Calculated properties

* a-Al2O3 (7.2 F/nm²), intact adsorbed hexafluorobutadiene, adsorbed at a surface density of 0.90 × 10¹⁴ per cm²: r2SCAN on r2SCAN+rVV10 geometries (remark: one small patch, and a learned potential made the glass; the surface is metastable, as it has a lower form) vacuum-level shift upon adsorption (vs. the adsorbate-free surface) -0.62 eV
* amorphous In-Zn oxide (In:Zn = 2:1), In atom (bonded to 6 O; 3.75 Å from the defect) at an O vacancy holding one H (charge -1; as H on metal; the missing O was bonded to 3 In; nearest metals In at 1.7 Å, In at 2.3 Å, In at 2.5 Å, In at 3.0 Å and In at 3.0 Å): r2SCAN (remark: not checked against measurements; a learned potential made the glass; the structure isn't a minimum in HSE06; it may ionize in a larger cell; metals trap two of the electrons, and in HSE06 such forms are almost never as stable as charge +1; without the cell's charged background, about 0.2 eV higher per unit of positive charge; with the core hole its sign may differ) In 1s BE shift (initial state only) vs. mean In BE of the defect-free film -0.41 eV, initial-state In 1s core-level shift (CLS) from the same atom's binding energy in the pristine structure -0.19 eV
* o-HfO2 (Pca2_1), N(O)-Al(Hf) complex, q = +3, S = 1/2, 3-fold coordinated O site with a mean Hf–O distance of 2.10 Å, approximate C1 symmetry: DD-PBE0 on HSE06 geometries (remark: the electron may be partly the host's own) total spin population on the Al atoms 0.02 electrons, total spin population on the Hf atoms 0.02 electrons, total spin population on the N atoms 0.57 electrons, total spin population on the O atoms 0.39 electrons
* amorphous SiO2 carrying 2.1 Me3SiO and 2.1 OH per square nanometre, recoil ejection of OH from the surface, 1.45 nm² cell, 0 K, one simulation of a 8.33 eV kick along the outward normal to the whole OH unit, which is anchored by 1 O-Si bond and whose O sits 4.09 Å below the top atom: r2SCAN molecular dynamics (remark: may be off, as the trajectory didn't conserve energy well; a learned potential made the glass) perpendicular kinetic energy E_⊥ of OH at 5.64 fs 7.24 eV, perpendicular kinetic energy E_⊥ of OH at 11.57 fs 5.31 eV, perpendicular kinetic energy E_⊥ of OH at 19 fs 3.32 eV, perpendicular kinetic energy E_⊥ of OH at 27.68 fs 1.80 eV, perpendicular kinetic energy E_⊥ of OH at 42.63 fs 0.67 eV, perpendicular kinetic energy E_⊥ of OH at 68.13 fs 0.11 eV
* B1 MgO, Sc(Mg)-Al(Mg) complex, charge +1, spin 1/2, about C2v symmetry, nucleus: O with 6 Mg at 2.08 to 2.13 Å, 3.62 Å from the atom with the most spin, mean of 4 alike: r2SCAN on HSE06 geometries (remark: in a test radical the isotropic part was over 25% off the all-electron value) isotropic part of the ¹⁷O hyperfine tensor -13.2 MHz, axial component of the ¹⁷O hyperfine tensor, (A∥ − A_iso)/2 -0.39 MHz
* bare GaN(10-10) surface, band of the antisymmetric C-H stretch of CH3 bonded to N (the highest in wavenumber of 3 such; 2 modes per cell) at the reacting site after the step Hf(NMe2)4 → Hf(NMe2)3* + NMe2*, A_cell = 1.0 nm²: rev-vdW-DF2 (remark: the product may have lower forms) intensity-weighted mean harmonic frequency 3052 cm^-1
* amorphous Ga2O3, O atom (bonded to 3 Ga; 2.42 Å from the defect) at an O vacancy (charge +2; the missing O was bonded to 3 Ga; nearest metals Ga at 2.1 Å, Ga at 2.1 Å, Ga at 2.2 Å, Ga at 3.1 Å and Ga at 3.1 Å): r2SCAN (remark: such values missed their lab check; a learned potential made the glass; the sign means little, as η is near 1) ¹⁷O quadrupole coupling constant (C_Q) 5.09 MHz, asymmetry parameter of the nuclear quadrupole interaction 0.94
* the reaction Al(C2H5)3* → Al(C2H5)2* + C2H5* on Al/Ir-terminated IrAl(110) precovered with 15.6 Ir per nm², 1.02 nm² cell: harmonic transition-state theory on RPBE//rev-vdW-DF2 (remark: no saddle, as the path falls straight to the products; may be too fast, as any rise to the separated fragments isn't counted) log10 of the reactive sticking coefficient at 300 °C 0.0
* bixbyite In2O3, Ti(In)-N(O) complex, charge +3, spin 1/2, on the In site with 6 O at a mean 2.19 Å, about C1 symmetry, nucleus: In with 5 O at 2.12 to 2.17 Å and 1 N at 2.52 Å, 2.52 Å from the atom with the most spin: HSE06 (remark: the isotropic part lacks core polarization) ¹¹⁵In hyperfine A-tensor eigenvalue with the smallest absolute value -7.13 MHz, A(¹¹⁵In) principal value (second largest in magnitude) -29.2 MHz, largest-magnitude principal component of the indium-115 hyperfine interaction -30.4 MHz
* reaction Al(CH3CH(CH2)CH3)3(g) + 1/3 [CuI]3(g) → Cu(s) + Al(CH3CH(CH2)CH3)2I(g) + CH3C(CH2)CH3(g) + 1/2 H2(g): optB88-vdW//rev-vdW-DF2 (remark: this method missed its lab check, putting depositions too far uphill) reaction energy without zero-point or thermal corrections -0.26 eV, reaction Gibbs energy at 200 °C with all gaseous species at partial pressures of 1 bar -1.21 eV, reaction Gibbs energy at 300 °C with all gaseous species at partial pressures of 1 bar -1.38 eV, reaction Gibbs energy at 400 °C with all gaseous species at partial pressures of 1 bar -1.55 eV
* cubic Y2O3 (Ia-3), Ge on Y's site next to interstitial O, charge 0, spin 1/2, on the Y site with 6 O at a mean 2.28 Å, about C1 symmetry, nucleus: Ge with 4 O at 1.75 to 1.81 Å, part of the defect, 3.83 Å from the atom with the most spin: HSE06 (remark: this charge is never the stable one; the isotropic part lacks core polarization) germanium-73 hyperfine tensor eigenvalue closest to zero -13.4 MHz, germanium-73 hyperfine tensor eigenvalue with the middle absolute value -13.6 MHz, principal ⁷³Ge HFCC of greatest magnitude -17.4 MHz
* Cl-Si(100) surface (2×1, 1 Cl on each dimer atom), etch step (*Si)2(*SiCl)SnCl → the surface without it + SnCl2(g) (SnCl2 leaving, with its neighbour's Cl; Sn in place of the reacting Si atom), 1.18 nm² slab model: transition-state theory on r2SCAN+rVV10 (remark: this method missed its lab check on barriers; a structure isn't fully relaxed; for the first to leave a perfect terrace; the products lie above the transition state; the saddle may be that of another motion) decadic logarithm of the rate coefficient in s⁻¹ for passage over the barrier at 25 °C -51.7, decadic logarithm of the rate coefficient in s⁻¹ for passage over the barrier at 250 °C -23.0, decadic logarithm of the rate coefficient in s⁻¹ for passage over the barrier at 600 °C -7.7
* an O vacancy with added S near the interface of amorphous HfO2 on amorphous In2O3, 5.4 Å into the amorphous HfO2 from interface 1: HSE06 (remark: one site in one model; shallow levels aren't counted; the defect moves or rebonds away from this site; includes a wider rearrangement of the stack; a more oxidized form may be more stable; its depth differs with its charge) charge state stable throughout the band gap of amorphous In2O3 6 e
* the reaction Ru(dmpd)2* → Ru(dmpd)* + dmpd* on Ru(0001) precovered with 5.0 O per nm², 1.59 nm² cell, dmpd: 2,4-dimethylpentadienyl: rev-vdW-DF2 (remark: this method missed its lab check on clean surfaces' barriers; DFT didn't follow the whole path) E_a from the adsorbed reactant 0.60 eV
* non-crystalline In–Ga–Zn oxide with [In]:[Ga]:[Zn] = 10:1:1, O atom (bonded to 4 In; 3.09 Å from the defect) (the higher in coupling of 2 such) at an O vacancy holding two H (charge +2; as one H on metal and a hydroxyl; the missing O was bonded to 2 In and 1 Ga; nearest metals Ga at 1.8 Å, In at 2.0 Å, In at 2.3 Å, In at 3.2 Å and In at 3.5 Å): r2SCAN (remark: such values missed their lab check; a learned potential made the glass) ¹⁷O quadrupole coupling constant (C_Q) 1.98 MHz, asymmetry parameter of the nuclear quadrupole interaction 0.27
* Hf0.5Zr0.5O2:Li (Pca2₁, 6.25% cation-site substitution, 4.69% of O sites vacant for charge balance), 0 GPa, Hf15Zr15Li2O61 quasirandom supercell, single configuration: r2SCAN+rVV10 (remark: not checked against measurements; the polar phase is strongly distorted) a-axis lattice constant 5.202 Å, lattice constant b 5.051 Å, c-axis length 5.092 Å